An O atom (bonded to 2 Ga and 1 Zn; 3.38 Å from the defect) at an O vacancy holding two H (charge +2; as one H on metal and a hydroxyl; the missing O was bonded to 2 In and 1 Zn; nearest metals In at 2.0 Å, Zn at 2.5 Å, Zn at 2.8 Å, Zn at 3.7 Å and Ga at 4.0 Å) in InGaZnO4 in a low-density amorphous state at 4.75 g/cm³ was studied in r2SCAN meta-GGA (remark: not checked against measurements; a learned potential made the glass; includes a lasting rearrangement of the glass; without the cell's charged background, about 0.2 eV higher per unit of positive charge; with the core hole its sign may differ), where its initial-state O 1s binding-energy shift (relative to its element's mean in the defect-free film) equals 0.39 eV and its initial-state O 1s binding-energy shift (relative to the same atom without the defect) equals -0.14 eV.